Computed values

cubic MgPb3O4 (space group #215) was studied in PBEsol+D3, where its mean electron effective mass equals 0.79 m_e.
Within PET-OMat-S (machine-learned potential), cubic LiZrPtTl (space group #216) is found to have a mean lattice thermal conductivity at 300 K of 4.364 W/(m K) and a mean lattice thermal conductivity at 300 K with a single isotope of each element of 4.428 W/(m K).
Within r²SCAN, monoclinic In3YSb2S6 (space group #8) is found to have a lowest optical phonon at the zone centre (negative if imaginary) of 35.01 cm⁻¹.
orthorhombic AgSn2Te3 (space group #71) (uniaxial [010] strain of +2%) was studied in GGA-PBEsol, where its lowest optical phonon at the zone centre (negative if imaginary) equals 13.20 cm⁻¹.
tetragonal Cs2ZnF4 (space group #139) was studied in HSE (remark: doubtful), where its hole mass (harmonic mean over directions) equals 4.729 m_e.
Within GGA-PBEsol, HfZr3Ge2N2 (space group P3m1) (on the lattice of HfZr3Sn2N2) is found to have a phonon-limited resistivity at 300 K of 26.2 μΩ cm.
Within GGA-PBEsol, tetragonal Au2AgSn (space group #119) is found to have a volume of 18.4 Å³/atom.
orthorhombic RbHS (space group #63) (at 3 GPa, starting from the Ama2 structure) was studied in r²SCAN, where its enthalpy relative to the Cmcm structure equals 0.000 meV/atom.